Compound  Space group  System  Method  Result
Cs3OI  P63/mmc  -  r2SCAN+rVV10  density 4.62 g/cm³; energy above competing phases -63 meV/atom; cohesive energy 2.83 eV/atom
NaPd2Ag  I4/mmm  (114) surface  r²SCAN  surface energy 0.9 J/m²
Rb$_2$NaYCl$_6$  Fm$\bar{3}$m  -  an estimate of Ce³⁺'s light (r2SCAN+U ΔSCF and a learned potential's force constants)  estimated Stokes shift of Ce³⁺ 0.13 eV; estimated width of each of Ce³⁺'s two emission bands at 300 K 140 meV
Pd$_4$Cu$_3$Ga$_2$  P$\bar{3}$m1  neutral Ga vacancy, Ga-rich  r²SCAN  formation energy 2.2 eV